| compound | space group | case | theory | result |
|---|---|---|---|---|
| aluminium vanadate | I41/amd, No. 141 | in the ScVO4 lattice | HSE06 hybrid DFT | mean nearest-neighbour (NN) spacing 1.788 Å; mean distance between the aluminum site and the 8 closest atoms 2.259 Å |
| Y6As2Sb3Bi | C2/m, No. 12 | -1.5% equibiaxial strain in (001), other strain components zero | r2SCAN meta-GGA | mean nearest-neighbour (NN) spacing 2.950 Å; shortest As–X distance (X in the first shell) 2.897 Å; distance from arsenic to the furthest atom in its first coordination sphere 2.961 Å |
| TiNb5B3 | R3, No. 146 | in the TiNb5C3 lattice | r2SCAN meta-GGA | mean nearest-neighbour (NN) spacing 2.218 Å; mean distance between the boron site and the 6 closest atoms 2.223 Å |
| TiAl2 | Pmmn, No. 59 | +1.5% equibiaxial strain in (001), other strain components zero | r2SCAN meta-GGA | mean nearest-neighbour (NN) spacing 2.806 Å; shortest Ti–X distance (X in the first shell) 2.798 Å; distance from titanium to the furthest atom in its first coordination sphere 3.130 Å |